First-principles data

When the (010) MoSc5N6 surface [#12] (slab thickness = 14.0 Å) is calculated with HSE12s, the electron work function is 2.45 eV.
We ran DFT-PBEsol on the (010) SnAg5Au6 surface [#12] (slab thickness = 13.1 Å) and found that its electron work function is 4.63 eV.
We ran DFT-HSE06 on the (11-20) AgPtRu2 surface [#160] (slab thickness = 6.8 Å) and found that its electron work function is 4.44 eV.
We ran SOGGA on a (110)-cut slab of GaPtCoMn (about 8 Å thick, with nickel in place of the outermost cobalt) and found that its electron work function is 4.74 eV.
When the (100) surface of LaRuCoB2 [I-4m2] (7.5 Å film) is calculated with DFT-HSE06, the electron work function is 3.95 eV.
We ran DFT-r2SCAN on the (100) Ru2SrGe2 surface [#139] (slab thickness = 4.3 Å) and found that its electron work function is 3.91 eV.
We ran v2-sregTM on the (100) surface of Mg2PtPd3 [Cmmm] (8.0 Å film) and found that its electron work function is 4.40 eV.
When a (100)-cut slab of HfScMg (about 8 Å thick, with zinc in place of the outermost magnesium) is calculated with DFT-PBEsol, the electron work function is 3.54 eV.
We ran DFT-PBEsol on the (101) surface of W2B [I4/mcm] (3.6 Å film) and found that its electron work function is 4.14 eV.
When the (110) surface of CsCl-type LuCd [Pm-3m] (12.8 Å film) is calculated with DFT-r2SCAN, the electron work function is 3.92 eV.
When the (100) surface of Pu2Ni2Sn [P4/mbm] (10.5 Å film) is calculated with DFT-HSE06 (remark: not the ground state), the electron work function is 2.86 eV.
We ran DFT-r2SCAN on a (100) film of Zr2Nb (about 8 Å thick, with Mo for the outermost Nb) and found that its electron work function is 3.37 eV.
We ran DFT-HSE06 on the (001) Ni2Cr surface [#139] (slab thickness = 16.0 Å) and found that its electron work function is 4.25 eV.
When the (100) Pd3Fe surface [#139] (slab thickness = 7.7 Å) is calculated with BLYP, the electron work function is 4.37 eV.
We ran DFT-r2SCAN on the (110) MoAlZrN3 surface [#107] (slab thickness = 4.3 Å) and found that its electron work function is 2.94 eV.
When the (11-20) surface of HfTi2MoN4 [P-3m1] (7.3 Å film) is calculated with optB88-vdW, the electron work function is 3.77 eV.
We ran DFT (LDA) on the (001) cubic barium silicide surface (slab thickness = 15.0 Å) and found that its electron work function is 3.25 eV.
When the (010) ZnNi2Sc2 surface [#71] (slab thickness = 10.2 Å) is calculated with DFT-r2SCAN, the electron work function is 3.83 eV.
We ran SOGGA on the (110) surface of PtCu2Al [F-43m] (8.4 Å film) and found that its electron work function is 4.88 eV.
We ran optB88-vdW on the (311) L12 AgPt3 surface [#221] (slab thickness = 7.1 Å) and found that its electron work function is 5.25 eV.
We ran HSEsol on the (11-20) Sn2In2AuSb surface [#166] (slab thickness = 8.1 Å) and found that its electron work function is 4.44 eV.
When a sheet of PtTa2S4Se2 [C2/m] (2 layers) is calculated with DFT (LDA), the electron work function is 5.46 eV.
When the (100) surface of Rh5Ge2Si [Pbam] (8.1 Å film) is calculated with DFT-HSE06, the electron work function is 4.54 eV.
We ran DFT-PBEsol on the (010) BiCu3Se4 surface [#31] (slab thickness = 13.7 Å) and found that its electron work function is 4.75 eV.